At the r2SCAN meta-GGA level, the (10-10) surface of Re3B4 (P63/mmc) shows a surface energy σ of 2.54 J m⁻². At the r2SCAN meta-GGA level, the (11-26) surface of rhombohedral La2Ir5Ga2 (No. 166) shows a surface energy σ of 1.70 J m⁻². According to r2SCAN meta-GGA, the (0001) surface of rhombohedral Ba3Si6O12N2 (No. 148) has a surface energy σ of 0.82 J m⁻². At the r2SCAN+rVV10 level, the (001) surface of tetragonal Na3Ba2Ir6B6 (No. 139) (another cut) shows a surface energy σ of 0.32 J m⁻². At the r2SCAN meta-GGA level, the (10-10) surface of Be3Nb2N4 (P63/mmc) shows a surface energy σ of 2.13 J m⁻². According to r2SCAN meta-GGA, the (101) surface of orthorhombic dinickel germanide (No. 62) (no spin) has a surface energy σ of 1.54 J m⁻². At the r2SCAN+rVV10 level, the (13-3) surface of monoclinic Mg2HgSe3 (No. 9) shows a surface energy σ of 0.52 J m⁻². According to r2SCAN meta-GGA, the (10-1) surface of triclinic TlLu7Ge4O20 (No. 2) has a surface energy σ of 0.89 J m⁻². At the r2SCAN+rVV10 level, the (31-40) surface of hexagonal Tl4AlBr3Cl4 (No. 173) shows a surface energy σ of 0.17 J m⁻². According to r2SCAN+U+rVV10, the (100) surface of Cu4(SeO3)(SeO4)3 (Pm) has a surface energy σ of 0.42 J m⁻². At the r2SCAN+rVV10 level, the (0001) surface of Sc3C2Cl (P-3m1) shows a surface energy σ of 0.76 J m⁻². According to r2SCAN meta-GGA, the (20-21) surface of Na3NiAg2Sn3 (P-62m) (no spin) has a surface energy σ of 0.56 J m⁻². At the r2SCAN+rVV10 level, the (116) surface of tetragonal Zn3In3As4Te2 (No. 115) shows a surface energy σ of 0.64 J m⁻². According to r2SCAN meta-GGA, the (211) surface of tetragonal BaMg4Si2 (No. 136) has a surface energy σ of 0.74 J m⁻². According to r2SCAN meta-GGA, the (10-10) surface of hexagonal LiNiSn (No. 194) (no spin) has a surface energy σ of 0.90 J m⁻². At the r2SCAN meta-GGA level, the (010) surface of orthorhombic Mn2Co3Ni (No. 65) shows a surface energy σ of 2.25 J m⁻².